Calculations on a vacancy–H defect pair (V_Se–H_i) in zinc monoselenide (ZnSe) (charge state -1) with r2SCAN (remark: such values missed their lab check, which had only other elements) yield an initial-state Se 3d binding-energy shift from the perfect crystal (mean over 4 atoms 4.5 Å from the defect's centre) of -0.52 eV.